Calculated properties

Formula	Symmetry	Case	Theory	Remark	Result
SiCl₂ adsorbed on Ru/Si-terminated CsCl-type RuSi(110) precovered with 14.4 Si per nm²	-	surface cell area 0.97 nm²	rev-vdW-DF2	this method missed its lab check on clean surfaces; the surface itself rearranges	adsorption energy (negative if bound) -1.76 eV; change in adsorption energy from the clean surface (positive if weaker) 0.78 eV
a-InGaZnO (In:Ga:Zn = 3:2:1)	-	O atom (neighbours Zn at 1.93 Å (which has 4 O), Zn at 1.96 Å (5 O), Zn at 1.97 Å (4 O), In at 2.08 Å (5 O)), undefected host, quenched structure no. 3	r²SCAN ΔSCF	not checked against measurements; a learned potential made the glass	core-level O 1s binding-energy shift (relative to its element's mean in the defect-free film) 0.29 eV
cubic Zn₃MgSe₄	P4̄3m	substitutional scandium impurity at the magnesium site (Sc_Mg), atomically ordered alloy	r²SCAN	-	unpaired electrons (charge +1) 0.0; unpaired electrons (charge 0) 1
cubic Y₂O₃	-	nitrogen-nitrogen pair (N_O–N_O), charge -1, spin 1/2, about C2 symmetry, nucleus: Y with 5 O at 2.25 to 2.35 Å and 1 N at 2.35 Å, 2.35 Å from the atom with the most spin, mean of 2 alike	r²SCAN on HSE06 geometries	this charge is never the stable one	net spin on the atom (in its Voronoi cell) 0.026 electrons
a-Si₃N₄ with 4.3 NH₂/nm² and 4.3 NH/nm²	-	etch step (*N)Si(OH)3 + H2O(g) → *NH + Si(OH)4(g) (H2O breaking the last Si-N back bond; once the site has reacted with 2 H2O), Si site with initial Si-O bond lengths of 1.63, 1.64 and 1.64 Å and Si-N of 1.71 Å, cleavage of the 1.71 Å bond, 1.16 nm² surface cell	r²SCAN+rVV10	its edge-sharing tetrahedra may be unusually reactive; one patch of a glass that a learned potential made; one site of one small amorphous model; the surface is metastable, as it has a lower form	length of the new N-H bond in the product 1.01 Å
Mo(NH₂)Cl₄ + NH₃ → Mo(NH₂)₂Cl₃ + HCl (gas-phase protonolysis)	-	-	CCSD(T)//ωB97X-D3(BJ)	the same calculation in ωB97M-V missed its lab check on activation energies; its basis overbinds saddles with such heavy atoms, so the barrier is probably too low	activation enthalpy at 298 K (from separated reactants, doublet path) 25.6 kJ/mol
heterobilayer with PtSe₂ on top of polar CuGaP₂Se₆	-	√3×√3 overlayer rotated by 30° on a 1×1 polar layer strained to match it, the polar layer's out-of-plane polarization pointing into PtSe₂, which sits on the side holding the Cu	rev-vdW-DF2	not checked against measurements	electrostatic potential step (vacuum above minus below) 0.275 V
a single Ag adatom on bare WC(0001), ending in W	-	-	transition-state theory on RPBE with r²SCAN+rVV10's prefactor	the same calculation in r2SCAN+rVV10 missed its lab check on barriers	rate per path of hopping in the easiest direction (25 °C) 1.8e+10 s⁻¹; rate per path of hopping in the easiest direction (100 °C) 4.3e+10 s⁻¹
amorphous Al₂O₃ layer on a bixbyite-structured In₂O₃(001) substrate	-	O vacancy with 2 N in place of 2 O beside it (charge +4; 0.9 Å into the amorphous Al2O3 from the interface; nearest its centre are N at 0.9 Å, N at 1.1 Å and In at 2.3 Å) in a stack	PBEsol on HSE06 geometries	atoms' shifts narrowly missed their lab check; one small model of the interface; includes a wider rearrangement of the stack; atoms move off their sites	initial-state In 3d binding-energy shift caused by the defect (one atom 2.3 Å from the defect's centre) 1.57 eV; initial-state O 1s binding-energy shift caused by the defect (one atom 2.8 Å from the defect's centre) 0.40 eV; initial-state O 1s binding-energy shift caused by the defect (one atom 3.0 Å from the defect's centre) 1.01 eV; initial-state O 1s binding-energy shift caused by the defect (one atom 3.2 Å from the defect's centre) 1.27 eV; initial-state O 1s binding-energy shift caused by the defect (one atom 3.3 Å from the defect's centre) -0.37 eV; initial-state In 3d binding-energy shift caused by the defect (one atom 3.4 Å from the defect's centre) 1.58 eV
monoclinic (P21/c) HfO2 with Ba on 3.12% of the cation sites and Mo on 3.12% of the cation sites	-	stress-free, one quasi-random Hf30BaMoO64 cell	r²SCAN+rVV10	not checked against measurements	mean optical permittivity 4.76
amorphous Ga₂O₃ (a-Ga₂O₃)	-	Ga atom (bonded to 4 O; 3.68 Å from the defect) at interstitial H (charge -1; as H on metal; nearest metals Ga at 1.6 Å, Ga at 1.8 Å, Ga at 2.8 Å, Ga at 2.8 Å and Ga at 3.0 Å)	r²SCAN	such values missed their lab check; a learned potential made the glass; usually not the lowest form at this charge; includes a lasting rearrangement of the glass; the sign means little, as η is near 1	quadrupole coupling C_Q of ⁷¹Ga 22.6 MHz; field-gradient asymmetry η 0.90
a-InGaZnO (In:Ga:Zn = 2:1:3)	-	Zn atom (bonded to 4 O; to 5 O without the defect; 2.40 Å from the defect) at an O vacancy (charge +2; the missing O was bonded to 1 In, 1 Ga and 2 Zn; nearest metals Zn at 2.2 Å, Ga at 2.3 Å, Zn at 2.4 Å, In at 2.6 Å and Zn at 3.4 Å)	HSE06 on r²SCAN geometries	such values missed their lab check; a learned potential made the glass	quadrupole coupling C_Q of ⁶⁷Zn 35.9 MHz
Al(C₂H₅)₂F on aluminum-terminated D0₂₃-structured ZrAl₃(110)	-	-	rev-vdW-DF2	some starts fell apart, so it may be short-lived	zero-point energy change on adsorption 0 eV; net Bader charge on the adsorbate -1.13 e; work function change on adsorption (one adsorbate per 1.47 nm²) -0.17 eV; highest harmonic wavenumber of the adsorbate 2995 cm-1
O vacancy with added N near the amorphous Al₂O₃/amorphous InGa₃Zn₂O₈ interface	-	d_int = 0.4 Å (in a-Al₂O₃, from interface #2)	TASK	one site in one model; shallow levels aren't counted; the defect moves or rebonds away from this site; includes a wider rearrangement of the stack; a more oxidized form may be more stable	stable charge with the Fermi level at the VBM of amorphous InGa3Zn2O8 5 e
silicon-rich amorphous SiN:H network in which H makes up 13% of the atoms (Si₅₂N₅₆H₁₆ cell)	-	reaction Si-Si + NH3 → Si-NH2 + H-Si of one molecule with one Si-Si bond, reacting bond 2.43 Å long, chosen for a low transition-state energy, attacked atom Si bonded to 3 N and 1 Si, leaving atom Si bonded to 1 H, 2 N and 1 Si, angles 106°, 110° and 117° to the bond	transition-state theory on r²SCAN+rVV10	not checked against measurements; the glass is a bond-switching model; other bonds change too; may be several orders of magnitude too high; the highest of 2 saddles; leaves out any barrier to the bond's final parting; a higher saddle may lie on the way; no tunnelling or back reaction	log10 of the rate constant in s⁻¹ (once the molecule is beside the bond, 25 °C) -11.6; log10 of the rate per bond in s⁻¹ (in equilibrium with the gas at 1 bar, 25 °C) -14.1
hexagonal TaSi₂	P6₂22	-	PBEsol + non-self-consistent spin-orbit coupling on rescaled r²SCAN geometries	not checked against measurements	bulk ballistic conductance per area at 300 K (along [1-210]) 0.372 ×10¹⁵ S/m²
the reaction Ir(CH2CHCH2)3* → Ir(CH2CHCH2)2(CH2CCH2)* + H* on Ir(111) precovered with 1.9 CH2CHCH2 per nm²	-	1.61 nm² cell	harmonic transition-state theory on rev-vdW-DF2	this method missed its lab check on clean surfaces' barriers; any barrier to entering the layer is left out; may be too fast, as any rise to the separated fragments isn't counted	log10 of the reaction probability per collision from the gas (300 °C, if the layer doesn't block it) -0.1
amorphous Ga-Zn-O with Ga:Zn = 1:2	-	O atom (neighbours Ga at 1.92 Å (which has 4 O), Ga at 1.93 Å (4 O), Zn at 1.94 Å (3 O); 2.93 Å from the defect) at an O vacancy holding one H (charge +1; as H on metal; the missing O was bonded to 1 Ga and 3 Zn; nearest metals Ga at 1.9 Å, Zn at 2.0 Å, Zn at 2.5 Å, Zn at 2.6 Å and Zn at 3.5 Å)	HSE06 ΔSCF on r²SCAN geometries	not checked against measurements; a learned potential made the glass; without the cell's charged background, about 0.2 eV higher per unit of positive charge	core-level O 1s binding-energy shift (relative to its element's mean in the defect-free film) 0.32 eV
a Si vacancy near the interface of Si2N2O on Si(001)	-	0.9 Å into the Si from interface 1, at a site bonded to 2 N + 2 Si	HSE06	one site in one model; the carrier is trapped on other atoms nearby; its rebonding leaves an atom further out short of a bond; this method missed its lab check	isotropic Si-29 hyperfine coupling of the atom with the most spin (charge state -1) -411.2 MHz
sublimation 1/3 Sn3(Me)6S3(s) → SnC2H6S(g)	-	molecular crystal, space group P21/c, Z = 8 in the primitive cell	rev-vdW-DF2	this method missed its lab check on differences between like compounds; this functional's sublimation energies depend on the pseudopotentials	sublimation enthalpy at 298 K 199.4 kJ/mol
monoclinic HfO₂	P2₁/c	tin-silicon pair (Sn_Hf–Si_Hf), charge +1, spin 1/2, about C1 symmetry, nucleus: Sn with 6 O at 1.99 to 2.11 Å, part of the defect, 4.86 Å from the atom with the most spin	HSE06	-	net spin on the atom (in its Voronoi cell) 0.000 electrons
WOF₄(g) + 3 H₂(g) → W(s) + H₂O(g) + 4 HF(g)	-	-	ωB97M(2) with measured sublimation enthalpies	the same calculation in ωB97M-V missed its lab check	reaction enthalpy at 298 K 1.86 eV
a-InGaZnO (In:Ga:Zn = 3:1:1)	-	O atom (bonded to 2 In and 1 Ga; 3.01 Å from the defect) at an O vacancy holding one H (charge +1; as H on metal; the missing O was bonded to 2 In and 2 Zn; nearest metals Zn at 1.9 Å, Zn at 1.9 Å, In at 2.1 Å, In at 2.5 Å and Zn at 3.7 Å)	r²SCAN	not checked against measurements; a learned potential made the glass; without the cell's charged background, about 0.2 eV higher per unit of positive charge; with the core hole its sign may differ	initial-state O 1s binding-energy shift (relative to its element's mean in the defect-free film) 0.18 eV; initial-state O 1s binding-energy shift (relative to the same atom without the defect) -0.03 eV
interstitial hydrogen in amorphous SnO₂	-	mean across sites	DD-PBE0	a learned potential made the glass; leaves out levels buried in the valence band, so may be too shallow	filled Kohn-Sham level of H relative to the conduction band minimum (charge -1) -2.29 eV
wurtzite-phase Al₀.₈₆B₀.₁₄N(0001) layer between two tungsten (111) contacts held at the same potential	-	8 cation layers, cation-ordered alloy with the minority species in zigzag chains, body-centered cubic W strained into lattice match with the film, sharp-interface monodomain model	r²SCAN+rVV10	not checked against measurements	out-of-plane zero-field polarization of the structure in the film's middle (counted from the layered hexagonal structure) 136.6 μC/cm²; electric displacement field in the film's middle 134.7 μC/cm²; out-of-plane strain in the film's middle (relative to the bulk at the same in-plane lattice) 0.0 %; mean out-of-plane polar cation-anion offset in the bulk 0.56 Å
initially clean TiN(100) with 22.4 F atoms added per nm²	-	recoil ejection of TiF from the surface, outward momentum normal to the surface imparted to the entire TiF moiety, attached via 5 Ti–N bonds with its Ti lying 1.77 Å beneath the topmost atom, 0.71 nm² simulation cell, 0 K	r²SCAN	not checked against measurements	frozen-atom removal energy (to take neutral TiF far away with every atom frozen) 9.87 eV
amorphous Si₂₈B₂₄N₅₄C₈H₁₀ cell representing SiBCN with 8 at.% H	-	reaction Si-N + CH3OH → Si-OCH3 + H-N of one molecule with one Si-N bond, local geometry of one site picked for low-energy transition and final states: 1.84 Å bond from the attacked Si (4 N ligands) to the leaving N (bound to 3 Si, angles to the bond 108° and 129°)	r²SCAN+rVV10	this method missed its lab check on reaction energies; the glass is a bond-switching model; this glass's gap and easiest reactions may be those of defects	free energy of reaction (each gas at 1 bar, 25 °C) -1.64 eV; free energy of reaction (each gas at 1 bar, 400 °C) -0.99 eV; free energy of reaction (each gas at 1 bar, 900 °C) -0.16 eV
one Se atom on free-standing graphene with a trivacancy	-	-	r²SCAN+rVV10	r2SCAN+rVV10 missed the one such barrier measured; bonds of the sheet break open; only between two bound sites, not for getting free; assumes that the spin changes freely	barrier to pass through the sheet from where it lands 0.92 eV
F-covered anatase TiO₂(101) surface with 5.2 nm⁻² terminal and 5.2 nm⁻² bridging F	-	surface Ti atom (bonded to 2 F and 4 O, and to O of the adsorbate; 1.5 Å below the adsorbate-free surface's top heavy atom) beside intact adsorbed EtOH, adsorbate coverage of 0.86 per nm²	r²SCAN on r²SCAN+rVV10 geometries	-	Bader charge of Ti (ground state) 2.38 e
(100)-oriented anatase TiO₂/SiO₂ superlattice	-	2/2 superlattice, fully relaxed, space group P2/m, axes of the ideal anatase cell	LDA	the same calculation in r2SCAN+rVV10 missed its lab check	soft-mode frequency along a 403 cm-1; soft-mode frequency along b 315 cm-1; soft-mode frequency along c 322 cm-1; soft-mode share of the ionic permittivity along a 0.21; soft-mode share of the ionic permittivity along b 0.20; soft-mode share of the ionic permittivity along c 0.20
bare monoclinic ZrO2(001)	-	ordered monolayer of the thiol C4H10S (R-SH → RS* + H*, R = butyl, H* on a surface anion), 3.73 molecules per nm², 1 per cell	r²SCAN+rVV10 on rev-vdW-DF2 geometries	not checked against measurements; the surface may rebuild to a lower form	reaction energy per molecule (from the uncoated surface and the gas, negative if favourable) -1.89 eV
(101)-oriented α-cristobalite SiO₂ with a single-silanol surface concentration of 4.9 × 10¹⁴ cm⁻²	-	O atom (in GeH3O3; bonded to O and Ge) of the adsorbed product of the step O-GeH3* + O3 → O-GeH2(OOOH)* (earlier: Ge2H6 binds at O-H and loses GeH3 as GeH4; GeH3 = germyl), adsorbate coverage of 0.61 per nm²	PBEsol ΔSCF on r²SCAN+rVV10 geometries	its lab check passed, but had no case like this; the product may have lower forms	core-level O 1s binding energy (from the vacuum level of the adsorbate-free surface, calibrated to one measured line) 538.71 eV; core-level O 1s binding-energy shift (relative to the substrate's own line) 0.77 eV